Calculated properties

1. PtPdNi₂Si₄ (Pm, #6): PBE D(E) averaged from about 0.4 eV below to about 0.4 eV above EF 0.311 states/eV per atom
2. Cs₄Ba₃Na₅ (Amm2, #38): LDA D(E) averaged from about 0.4 eV below to about 0.4 eV above EF 1.040 states/eV per atom, mixing enthalpy with respect to P63/mmc CsBa₂ and P63/mmc CsNa₂ 37.10 meV/atom
3. BaCaMg₈Y₂ (P3m1, #156): PW91 D(E) averaged from about 0.4 eV below to about 0.4 eV above EF 0.888 states/eV per atom
4. VTiO₄ (Cmmm, #65): PBE D(E) averaged from about 0.4 eV below to about 0.4 eV above EF 0.433 states/eV per atom, spin polarization near EF 92.90 %, largest local spin magnetic moment μ_spin 0.953 Bohr magnetons
5. nickel diselenide (Pa-3, #205), B on the Se site, 1 in 16: PBEsol D(E) averaged from about 0.4 eV below to about 0.4 eV above EF 0.565 states/eV per atom
6. Rh2NiPtPb8 (P422): r²SCAN D(E) averaged from about 0.4 eV below to about 0.4 eV above EF 0.564 states/eV per atom, mixing enthalpy with respect to I422 RhPtPb₄ and I422 RhNiPb₄ 0.667 meV/atom
7. Pt₄S₃Se₃Te₂ (Pm, #6): r²SCAN+rVV10 D(E) averaged from about 0.4 eV below to about 0.4 eV above EF 0.208 states/eV per atom
8. C14 Laves phase YRe₂: PBE D(E) averaged from about 0.4 eV below to about 0.4 eV above EF 0.757 states/eV per atom
9. In₃GaTe₃Se (Immm, #71): optB86b-vdW D(E) averaged from about 0.4 eV below to about 0.4 eV above EF 0.411 states/eV per atom
10. MgLaGa (P31m), Sn substituting for Mg, 1 in 9: PBE D(E) averaged from about 0.4 eV below to about 0.4 eV above EF 0.602 states/eV per atom
11. RuCuAl₄ (I422, #97): vdW-DF-cx D(E) averaged from about 0.4 eV below to about 0.4 eV above EF 0.483 states/eV per atom
12. Ti2HfCN2 (P3m1), neutral Ti vacancy (next to 3 C and 3 N), 24-atom cell: vdW-DF2 D(E) averaged from about 0.4 eV below to about 0.4 eV above EF 0.260 states/eV per atom
13. Pd₃Ni₃GeSi₂ (P-6, #174), In on the Si site (next to 6 Ni and 3 Pd), 25% In: r²SCAN D(E) averaged from about 0.4 eV below to about 0.4 eV above EF 0.350 states/eV per atom
14. ordered Hf₀.₅Zr₀.₅C (P4/mmm, #123), neutral missing Hf atom, 32-atom cell: PBEsol D(E) averaged from about 0.4 eV below to about 0.4 eV above EF 0.263 states/eV per atom
15. NbMoSSe3 (P3m1), As substituting for Se (site 1 of 3), 1 in 12: revTPSS (remark: doubtful) D(E) averaged from about 0.4 eV below to about 0.4 eV above EF 0.535 states/eV per atom
16. Co₄NiSi₁₀ (P-1, #2), Ir on the Co site (site 2 of 2), 1 in 8: PBEsol D(E) averaged from about 0.4 eV below to about 0.4 eV above EF 0.295 states/eV per atom